{"compound": "adsorbed Al(CH3)Cl2 on θ-CuAl2(101) with mixed Al/Cu termination", "method": "optB88-vdW//rev-vdW-DF2", "remark": "the same calculation in rev-vdW-DF2 missed its lab check on binding energies", "harmonic free energy of adsorption at 10 Pa (200 °C) [eV]": -0.15, "harmonic free energy of adsorption at 10 Pa (300 °C) [eV]": 0.11, "harmonic free energy of adsorption at 10 Pa (400 °C) [eV]": 0.36}